Within RPBE ΔSCF on r²SCAN+rVV10 geometries, a surface Cu atom (bonded to 9 Cu, and to Cl and Mo of the adsorbate; 0.1 Å above the adsorbate-free surface's top heavy atom; one of 2 alike) beside intact adsorbed MoCl5 on clean Cu(111) surface (at a coverage of 1.14/nm²) (remark: its lab check passed, but had no case like this; may include a change of magnetic state) is found to have a core-level Cu 2p3/2 binding energy (from the Fermi level, calibrated to one measured line) of 932.73 eV and a core-level Cu 2p3/2 binding-energy shift (relative to the substrate's own line) of -0.08 eV.